Computed values

| formula | space group | system | method | remark | net spin magnetic moment per cell [Bohr magnetons] | maximum spin magnetic moment on a single atom [Bohr magnetons] |
|---|---|---|---|---|---|---|
| ZnTiSiO5 | Cc | aluminum on the zinc site, 1 in 4 | r²SCAN+D3(BJ)-ATM | - | 1 | 0.425 |
| ordered Ga0.75Al0.25BN2 | Cm | neutral gallium vacancy (site 1 of 2), 32-atom cell | rVV10 | doubtful: the moment doesn't fit the electron count, so bands are partly filled on this k-mesh | 2.506 | 0.398 |
| ordered Mg0.4Cd0.4Zn0.2S | Imm2 | arsenic on the sulfur site (site 5 of 5), 1 in 15 | PBEsol | - | 1 | 0.333 |
| Cd5Zn5S8Se2 | Cm | neutral Zn vacancy (site 5 of 5), 40-atom cell | B1WC | doubtful | 0.500 | 0.157 |